First-principles data

Compound, Symmetry, System, Functional, Remark, Result
clean monoclinic ZrO₂(1̄11) surface, -, "F atom (bonded to Zr of the surface) of reacted SF4 (split into F3S (on O and Zr) and F (on Zr)), coverage 0.75 per nm²", r²SCAN+rVV10, other products may be lower, distance from adsorbate F to the bonded surface Zr atom 1.93 angstrom; z coordinate relative to the highest non-hydrogen atom of the slab without adsorbate 0.6 angstrom
Ga-Zn-O in the amorphous phase (Ga:Zn at. ratio 2:1), -, "O atom (bonded to 2 Ga and 1 Zn at 1.87 to 1.94 Å), defect-free, quenched sample 7", r²SCAN with semicore states, such values missed their lab check; a learned potential made the glass, ¹⁷O NMR quadrupolar coupling parameter C_Q 6.44 MHz
In-Zn-O in the amorphous phase (In:Zn at. ratio 1:1), -, "Zn atom (bonded to 4 O; 3.97 Å from the defect) at an O vacancy holding one H (charge -1; as H on metal; the missing O was bonded to 1 In and 2 Zn; nearest metals Zn at 1.8 Å, In at 2.4 Å, Zn at 2.4 Å, In at 3.4 Å and Zn at 3.7 Å)", LAK on r²SCAN geometries, "such values missed their lab check; a learned potential made the glass; it may ionize in a larger cell; metals trap two of the electrons, and in HSE06 such forms are almost never as stable as charge +1", ⁶⁷Zn quadrupolar coupling constant C_Q -25.0 MHz
V_N defect in the interface region of Si₂N₂O on Si(001), -, "2.4 Å into the amorphous Si2N2O from interface 1, at a site bonded to 3 Si", HSE06, one site in one model; one charge is only metastable; the defect moves or rebonds away from this site; this method missed its lab check; includes rebonding, mass-weighted displacement ΔQ between charge states +1 and -1 14.0 amu^½ Å
bare Pt(111) surface, -, "surface Pt atom (bonded to 9 Pt, and to Cl and Ta of the adsorbate; 0.2 Å above the adsorbate-free surface's top heavy atom) beside the adsorbed product of the step TaCl5 → TaCl4* + Cl*, coverage 0.94 per nm²", r²SCAN on r²SCAN+rVV10 geometries, the program warned about the relaxation's electronic state; the product may have lower forms, "atoms-in-molecules (AIM) charge on Pt in the ground state -0.03 e; Q_Bader of Pt (final state, incl. core-hole charge) 0.03 e"
Al2Sc, Fd-3m, "free-standing 0.5 nm thick (100) film, 5 atomic layers, both faces Al-terminated", r2SCAN, this method missed its lab check on elements' work functions, work function 4.35 eV
zinc-blende InP, F-43m, "Ba on In's site, charge -1", r2SCAN, its structure depends on the supercell's size, radial distance R of the 4 nearest P atoms from Ba 2.97 angstrom
2×1-reconstructed (100) face of germanium with each row consisting of identically oriented OH–Ge–Ge–H dimers, -, "band of the rock of CH2 bonded to C and N (mixed with the rock of CH3 bonded to C; the lower in wavenumber of 2 such; 2 modes per cell) at the reacting site after the step O-H* + Hf(NEtMe)4 → O-Hf(NEtMe)3* + HNEtMe, 1.3 nm² cell", rev-vdW-DF2, not checked against measurements; the product may have lower forms, IR intensity per cell with the field normal to the surface 2.3 km/mol